First-principles data

Task: estimate the r2SCANh result for LaPO3 (space group R3m, no. 160).
Answer: computed band gap 4.68 eV

Task: estimate the LDA result for In2B3As2Sb3 (space group R3m, no. 160).
Answer: formation energy 0.29 eV/atom

Task: estimate the PBEsol+D3(BJ) result for CsClI6 (space group R-3m, no. 166).
Answer: computed smallest direct gap 0.990 eV

Task: estimate the PET-MAD-S 1.6 (machine-learned potential) result for IrAlCu6 (space group P4/mmm, no. 123).
Answer: volume 12.2 Å³/atom

Q: What does GGA-PBEsol give for WMo2C3 (space group Cm, no. 8)?
A: The bulk modulus is 385 GPa.

Q: What does HISS give for Ag2CdSnS3Se (space group Cm)?
A: The lowest optical phonon at the zone centre (negative if imaginary) is 42.24 cm⁻¹.

Q: What does TASK give for CaAcGaO4 (space group I4mm, no. 107) (in the unit cell of SrAcGaO4)?
A: The computed band gap is 4.92 eV.

Task: estimate the LDA result for CaHgO2 (space group R-3m, no. 166) (+3% uniaxial strain parallel to [11-20]).
Answer: computed smallest direct gap 2.856 eV